DFT results

We ran r2SCAN+rVV10 on hexagonal Na3Sb and found that its VB1–VB2 splitting is 0.00 eV.
When monoclinic Cu2MgSiSe3S (No. 8) is calculated with DFT (r2SCAN), the VB1–VB2 splitting is 0.00 eV.
We ran r2SCAN+rVV10 on GaBr3 (P21/c) and found that its VB1–VB2 splitting is 0.00 eV.
We ran DFT (r2SCAN) on tetragonal Al2AsS4 (No. 126) and found that its VB1–VB2 splitting is 0.00 eV.
When monoclinic K2CaHfSe4 (No. 10) is calculated with r2SCAN+rVV10, the VB1–VB2 splitting is 0.19 eV.
When monoclinic CaTiO3 (No. 14) is calculated with DFT (r2SCAN), the VB1–VB2 splitting is 0.00 eV.
We ran r2SCAN+rVV10 on orthorhombic ordered K0.5Na2.5P (No. 71) and found that its VB1–VB2 splitting is 0.03 eV.
When triclinic C11H17N5S2 (No. 2) is calculated with r2SCAN+rVV10, the VB1–VB2 splitting is 0.00 eV.
When Ruddlesden–Popper BaLa2In2O7 is calculated with DFT (r2SCAN), the VB1–VB2 splitting is 0.00 eV.
We ran r2SCAN+rVV10 on tetragonal CsAgMgTe2 (No. 119) and found that its VB1–VB2 splitting is 0.00 eV.
We ran r2SCAN+rVV10 on Na4USe5 (I4/m) and found that its VB1–VB2 splitting is 0.14 eV.
When orthorhombic CsPaMoO6 (No. 74) is calculated with DFT (r2SCAN), the VB1–VB2 splitting is 0.00 eV.